GGA-PBE predicts that Sc4GeO8 (C2/m) has an average first-shell bond length around the Sc site of 2.107 Å.